DFT results

transition-state theory on HSE06-D3(BJ)//r²SCAN+rVV10 gives the ligand transfer F* + GeCl4 → Cl* + GeFCl3, which hands Cl to a top Hf atom (originally bonded to 5 F and 1 O) on amorphous HfO2 with 6.7 F per nm² (1.19 nm² cell) (remark: r2SCAN+rVV10 missed its lab check on barriers; one patch of a glass that a learned potential made; the barrier may be largely the molecule's release from another site; the products lie above the transition state; the surface is metastable, as it has a lower form) a log10 of the rate of crossing the barrier in s⁻¹ (from the gas at 1 Torr, per free site, 150 °C) of -2.5, a log10 of the rate of crossing the barrier in s⁻¹ (from the gas at 1 Torr, per free site, 250 °C) of -2.0, a log10 of the rate of crossing the barrier in s⁻¹ (from the gas at 1 Torr, per free site, 350 °C) of -1.6, a log10 of the rate constant of crossing the barrier in s⁻¹ (from the adsorbed state, 150 °C) of -0.1, a log10 of the rate constant of crossing the barrier in s⁻¹ (from the adsorbed state, 250 °C) of 2.1 and a log10 of the rate constant of crossing the barrier in s⁻¹ (from the adsorbed state, 350 °C) of 3.7. r²SCAN on HSE06 geometries predicts that a P(Si)-F(i) pair in 4H-silicon carbide (4H, defect at Si(k), charge state +1 with S = 1/2, symmetry close to C1) (remark: this charge is never the stable one) has a net spin on all the C atoms of 0.84 electrons, a net spin on all the F atoms of 0.09 electrons, a net spin on all the P atoms of 0.01 electrons and a net spin on all the Si atoms of 0.06 electrons. rev-vdW-DF2 gives the band of the O-H stretch of OH bonded to Si (the lower in wavenumber of 2 such; one mode per cell) at the reacting site after the step O-SiMe3* + Si2Cl6 → O-Si(SiCl3)Cl2* + SiMe3Cl (earlier: SiMe3(NMe2) binds at O-H and loses NMe2 as HNMe2; SiCl3 = trichlorosilyl) on OH-terminated α-cristobalite SiO2(101) with 4.9 single Si-OH groups per nm² (simulation cell of 1.6 nm²) (remark: such values missed their lab check in r2SCAN+rVV10; the product may have lower forms) a harmonic wavenumber of 3652 cm-1. harmonic transition-state theory on r²SCAN+rVV10//rev-vdW-DF2 gives the reaction MoCp2Cl2* + BH2* → MoCp2Cl* + BH2Cl* on Mo(110) (remark: the same calculation in rev-vdW-DF2 missed its lab check on barriers; an adsorbate's ring lies on the surface, and has nearly left its metal; further bonds break past the saddle) a log10 of the backward rate constant in s⁻¹ (300 °C, per site at unit coverages) of -17.5. LAK on r²SCAN geometries predicts that a Zn atom (with a share of the trapped electrons; neighbours O at 1.99, 2.03 and 2.07 Å; nearest metal Ga at 2.49 Å; 1.48 Å from the defect) at an O vacancy with one H 3.6 Å away (charge -1; as H on metal; the missing O was bonded to 3 In and 1 Ga; the metals nearest to the vacant site are Zn at 1.5 Å, Ga at 1.6 Å, In at 2.5 Å, Zn at 2.8 Å and Zn at 3.5 Å) in amorphous In-Ga-Zn-O (In:Ga:Zn = 3:1:2) (remark: such values missed their lab check; a learned potential made the glass; it may ionize in a larger cell; metals trap two of the electrons, and in HSE06 such forms are almost never as stable as charge +1) has a quadrupole coupling C_Q of ⁶⁷Zn of -13.4 MHz and a field-gradient asymmetry η of 0.33. GGA-PBEsol gives the band of the Ge-H stretch of GeH bonded to Ge and two Si (one mode per cell) at the reacting site after the step SiH2* → SiH* + H* (bridging neighbouring atoms of two dimers in one row (Ge and Ge)) on otherwise clean Si(001)-2×1, with its top layer of Ge (2.4 nm² cell) (remark: not checked against measurements; the product may have lower forms; rough, from few k-points) an infrared intensity (per cell, summed over both in-plane directions) of 12 km/mol. DD-r²SCAN gives Ca on Zr's site next to N on O's site in monoclinic ZrO2 (space group P21/c) (in its lowest form at each charge) (remark: not checked against measurements) a relaxation volume (charge +2, Fermi level at the valence band top) of 14.8 Å³ and a relaxation volume (charge +2, Fermi level at the conduction band bottom) of 15.4 Å³. r2SCAN meta-GGA gives an O atom (bonded to 2 Ga and 1 Zn; 2.74 Å from the defect) at an O vacancy (charge 0; the missing O was bonded to 3 Ga and 1 Zn; nearest metals Ga at 1.6 Å, Ga at 1.7 Å, Ga at 2.1 Å, Zn at 2.4 Å and Ga at 3.1 Å) in non-crystalline Ga-Zn oxide of metal composition Ga:Zn = 1:2 (remark: such values missed their lab check; a learned potential made the glass) a quadrupole coupling C_Q of ¹⁷O of 4.75 MHz and a field-gradient asymmetry η of 0.75. rev-vdW-DF2 gives an ordered monolayer of the phosphonic acid C4H11O3P (R-PO(OH)2 → RPO3* + H2, R = butyl) on bare Rh(111) (4.6 molecules per nm², 2 per cell) (remark: this kind of calculation missed its lab check) a monolayer thickness (from the uncoated surface's top atom to the molecules', not counting H) of 7.1 Å. LAK on r²SCAN geometries predicts that an O atom (bonded to 1 In and 3 Zn; 2.80 Å from the defect) at an O vacancy holding one H (charge +1; as H on metal; the missing O was bonded to 2 In and 1 Zn; nearest metals Zn at 2.0 Å, In at 2.1 Å, In at 2.5 Å, Zn at 2.8 Å and Zn at 3.2 Å) in non-crystalline In-Zn oxide of metal composition In:Zn = 1:5 (remark: such values missed their lab check; a learned potential made the glass) has a quadrupole coupling C_Q of ¹⁷O of 3.97 MHz. HSE06 ΔSCF on r²SCAN+rVV10 geometries predicts that a Pt atom (in a molecule with no bond to the surface; bonded to 8 C) of intact adsorbed Pt(MeCp)Me3 on hydroxylated α-Al2O3(0001) termination with 15.3 μ-OH/nm² (adsorption density 0.73 nm⁻²) (remark: its lab check passed, but had no case like this; its calibration, in a metal, may not carry over; less sure for a transition metal in a compound) has a core-level Pt 4f7/2 binding energy (from the vacuum level of the adsorbate-free surface, calibrated to one measured line) of 78.27 eV. r2SCAN meta-GGA gives an O atom (bonded to 4 In; 2.81 Å from the defect) at an O vacancy holding one H (charge -1; as H on metal; the missing O was bonded to 3 In and 1 Zn; nearest metals In at 1.9 Å, Zn at 2.2 Å, In at 2.3 Å, In at 2.5 Å and Ga at 3.2 Å) in amorphous In-Ga-Zn-O (In:Ga:Zn = 4:1:1) (remark: not checked against measurements; a learned potential made the glass; it may ionize in a larger cell; metals trap two of the electrons, and in HSE06 such forms are almost never as stable as charge +1; without the cell's charged background, about 0.2 eV higher per unit of positive charge; with the core hole its sign may differ) an initial-state O 1s binding-energy shift (relative to its element's mean in the defect-free film) of -0.19 eV and an initial-state O 1s binding-energy shift (relative to the same atom without the defect) of -0.02 eV. harmonic transition-state theory on r²SCAN+rVV10//rev-vdW-DF2 gives the reaction Ru(Me-amd)2(CO)2* → Ru(Me-amd)2(CO)* + CO* on Al-terminated RuAl(100) precovered with 14.9 Al per nm² (1.61 nm² cell, Me-amd: N,N'-dimethylacetamidinate) (remark: the same calculation in rev-vdW-DF2 missed its lab check on clean surfaces' barriers; the saddle has no imaginary mode on a rigid slab; the surface itself rearranges; the layer is metastable; an earlier saddle may be higher; may be too fast, as any rise to the separated fragments isn't counted) a log10 of the reaction probability per collision from the gas (300 °C) of 0.0.